Calculated properties

crystal	space group	system	method	remark	result
IrCo2 (11-20) surface	#187	7.8 Å thick film	r2SCAN	not the ground state	surface energy 2.53 J/m²
CoNiGe (10-10) surface	#189	11.4 Å thick film	r2SCAN	-	mean distance to the nearest neighbour 2.376 Å; distance between the film's outermost nuclei 9.791 Å; shortest distance between two atoms 2.328 Å
SrAg3Ga2 (100) surface	#12	14.8 Å thick film	r2SCAN	-	surface energy 0.80 J/m²
BaMnGa2Ge	#10	Cd_Ga center, sublattice concentration 1/12	PBEsol	-	substitution energy 0.65 eV
ScRh3B	Pm-3m	-	PBEsol	-	density of states within about 0.4 eV of the Fermi level 0.515 states/eV per atom
LiVTiSe4 (010) surface	#8	6.9 Å thick film	PBEsol	-	largest spin moment on one atom 1.766 μB
UCuBi2	P4/nmm	(100) surface, 4.5 Å film	r2SCAN	not the ground state; doubtful: it includes the strain energy of another functional's geometry	surface energy 0.41 J/m²
Pt2Ni3 (110) surface	#139	3.8 Å thick film	HSEsol	doubtful: the cells may be in different spin or electronic states, so their differences needn't come from the stated change	density of states within about 0.2 eV of the Fermi level 0.318 states/eV per atom; spin polarisation near the Fermi level -34.43 %; largest spin moment on one atom 1.291 μB